Q: What does transition-state theory on optB88-vdW//r²SCAN+rVV10 give for the reaction [C2H5S]* + MoCl5 → Cl* + [C2H5S]MoCl4* at a full inhibitor layer of diethyl disulfide (bound by Et2S2 → 2 C2H5S*; 2.8 per nm²), less one molecule per cell, on bare TiN(100) (1.78 nm² cell, gas at 10 Pa) (remark: not checked against measurements; from a constrained structure, not a true saddle; in the adsorbed product the ligand only bridges to the surface; with estimated vibrations)?
A: The log10 of the backward rate constant (s⁻¹) at 400 °C is 11.7.